At the GGA-PBE level, orthorhombic Ga4NSb3 (Amm2, orthorhombic) (using the In4NSb3 cell parameters) shows a density of states within about 0.2 eV of the Fermi energy of 0.387 states/eV per atom.